formula, space group, system, functional, remark, result
monoclinic O8TiV3, P2/m, (001)-plane biaxial strain: +1%, SevenNet-0 (machine-learned potential), -, elastic strain energy 1.427 meV/atom; average in-plane stress (σxx + σyy)/2 (tensile > 0) 2.220 GPa
rhombohedral Mo2Ni9Ti, R3m, -, PBEsol, -, electronic DOS in a window of about ±0.4 eV centered on the Fermi energy 0.874 states/eV per atom
orthorhombic HfO6PbSnSr, Pmmm, under 12 GPa pressure, PBE, without LO-TO splitting, highest-frequency Γ mode without LO–TO splitting 864 cm-1
orthorhombic O6Pb2SbTa, Amm2, -, PBE, -, volume per atom 18.8 A^3/atom
tetragonal O6RuSr2Ti, I4/m, under uniaxial strain of +3% in the [001] direction, PBEsol, -, average lateral strain -0.853 %
BiVS4, P-6m2, -, PBE+D3(BJ), -, net magnetic moment μ 0.13 μB/atom
double perovskite cesium sodium scandium chloride, -, -, PBE, -, "νH 0.262; longitudinal acoustic velocity (polycrystalline average) 3.342 km/s; speed of sound (shear waves, polycrystal) 1.897 km/s; elastic Debye temperature θD 201.4 K"
LaIr3Pb2, P6/mmm, -, PET-MAD-S 1.6 (machine-learned potential), -, min. optical phonon freq. at Γ (imag. as negative) -64.04 cm-1
orthorhombic CdCoF4, Cmmm, applied [001]–[100] shear of +4.5%, PBEsol+U, -, largest atomic spin magnetic moment 2.836 Bohr magnetons
TiNbC, P3m1, "-1.5% biaxial strain in the (0001) plane, other dimensions held", r2SCAN, -, electronic DOS in a window of about ±0.2 eV centered on the Fermi energy 0.895 states/eV per atom; ⟨vF⟩ 2.780 10⁵ m/s
orthorhombic F8HfNa3, Cmcm, -, LDA, -, theoretical bandgap energy 0.00 eV
MgZn4O5, R3m, -1.5% biaxial strain in the (0001) plane, PBEsol, -, reciprocal of the direction-averaged inverse hole effective mass 0.606 m₀; elastic strain energy 3.812 meV/atom; average in-plane stress (σxx + σyy)/2 (tensile > 0) -3.381 GPa
tetragonal B2NP, P-4m2, "Pm site ordering, fraction of unlike pairs = 67%", r2SCAN, doubtful: it includes the strain energy of another functional's geometry, relative energy E_rel (reference: R3m ordering) -25.03 meV/atom
orthorhombic GeSiTi2, Pmmm, under 10 GPa pressure, r2SCAN, -, electronic DOS in a window of about ±0.2 eV centered on the Fermi energy 0.497 states/eV per atom
PbGePAs, R3m, at 8 GPa, PBE0, "doubtful: the run may have ended in a false, metastable or unconverged electronic or spin state", theoretical bandgap energy 0.00 eV
hexagonal As4CdGeP2, P-6m2, -, PBEsol, -, volume per atom 18.7 A^3/atom